Calculated properties

Formula & Space group & Case & Functional & Result & measured \\
\hline
monoclinic CdMg$_{2}$BeTe$_{4}$ & Cm & - & PET-OMAD-S (machine-learned potential) & G$_{VRH}$ 15.01 GPa; VRH-averaged elastic modulus E 40.04 GPa; highest Γ-point phonon frequency of the simulation cell 433.9 cm^-1; ΔE$_{mix}$ vs. Cm BeCd$_{3}$Te$_{4}$ and Cm BeMg$_{3}$Te$_{4}$ 2.415 meV/atom; Poisson's ratio (Voigt–Reuss–Hill average) 0.334; longitudinal acoustic velocity (polycrystalline average) 3.598 km/s & - \\
tetragonal AgPF$_{4}$ & P4/mmm & - & r2SCAN meta-GGA & calculated electronic band gap 1.49 eV & - \\
PdPtIn2 & Fm-3m & - & DFT (PBEsol) & formation enthalpy -0.48 eV/atom & - \\
rocksalt CaO & - & -0.8% uniaxial deformation along [110] & DFT (PBEsol) & calculated smallest direct gap 3.873 eV & unstrained CaO (NaCl type, Fm-3m): smallest direct gap = 6.88 eV (single crystal, 2 K, direct gap at X point) \\